DFT results

* an O vacancy holding two H in amorphous In-Ga-Zn oxide (In:Ga:Zn = 2:1:3): HSE06 (remark: a learned potential made the glass; not checked against measurements; the RPA puts such levels lower in energy) standard deviation of the ε(+2/0) transition level across defect sites 0.18 eV, standard deviation of the (+2/0) charge transition level over sites, after any downhill hop in each charge state 0.20 eV
* single F-for-O substitution in an amorphous oxide with cation composition In:Ga:Zn = 3:1:1: DD-PBE0 (remark: a learned potential made the glass; not checked against measurements; some sites trap no further electrons; some of its traps are shallow in r2SCAN, and may ionise in a larger cell) standard deviation of the ε(+1/-1) transition level across defect sites 0.29 eV
* single N-for-O substitution in an amorphous oxide with cation composition In:Ga:Zn = 1:1:2: DD-PBE0 (remark: a learned potential made the glass; not checked against measurements, and a related check on crystals missed; a single hole may be bound too weakly) standard deviation of the ε(+1/0) transition level across defect sites 0.49 eV, standard deviation of the ε(0/-1) transition level across defect sites 0.33 eV, width (standard deviation) of the distribution over sites of VBM-referenced (+1/0) transition levels 0.49 eV, width (standard deviation) of the distribution over sites of VBM-referenced (0/-1) transition levels 0.31 eV
* an O vacancy holding two H in amorphous In-Ga-Zn oxide (In:Ga:Zn = 1:3:2): HSE06 (remark: a learned potential made the glass; not checked against measurements; the RPA puts such levels lower in energy) standard deviation of the ε(+2/0) transition level across defect sites 0.23 eV, standard deviation of the (+2/0) charge transition level over sites, after any downhill hop in each charge state 0.34 eV
* V_O-2H complex in a-InGaZnO with In:Ga:Zn = 1:4:1: HISS (remark: a learned potential made the glass; not checked against measurements) standard deviation of the ε(+2/0) transition level across defect sites 0.35 eV, standard deviation of the (+2/0) charge transition level over sites, after any downhill hop in each charge state 0.26 eV
* interstitial H in amorphous In-Ga oxide (In:Ga = 2:1): DD-PBE0 (remark: a learned potential made the glass; not checked against measurements) SD over sites of the (+1/-1) CTL (hydridic H only at q = -1) 0.21 eV
* interstitial H in amorphous In-Ga-Zn oxide (In:Ga:Zn = 4:1:1): DD-PBE0 (remark: a learned potential made the glass; not checked against measurements; some of its traps are shallow in r2SCAN, and may ionise in a larger cell) standard deviation of the ε(+1/-1) transition level across defect sites 0.19 eV, standard deviation of the (+1/-1) charge transition level over sites, after any downhill hop in each charge state 0.19 eV
* nitrogen substituting for oxygen in amorphous InGaZnO$_{4}$ generated with a cooling rate of 270 K/ps: r²SCAN (remark: a learned potential made the glass; not checked against measurements, and a related check on crystals missed) standard deviation of the ε(+1/-1) transition level across defect sites 0.29 eV, width (standard deviation) of the distribution over sites of VBM-referenced (+1/-1) transition levels 0.28 eV